With r2SCAN ΔSCF, we obtain for a Ti atom (bonded to 6 N at 1.77 to 2.42 Å; bonded to the added N; 0.3 Å outside the electrode's outer plane) at N on O's site (2.0 Å into the amorphous Ta2O5 from the electrode's outer plane) in a stack of amorphous Ta2O5 between TiN(001) electrodes with 5.2 more O per nm² (remark: atoms' shifts narrowly missed their lab check; one small model of the interface) a Ti 2p3/2 BE (vs. E$_F$, calibrated to one measured line) of 455.53 eV and a Ti 2p core-level shift relative to the mean binding energy inside the defect-free electrode of 0.48 eV.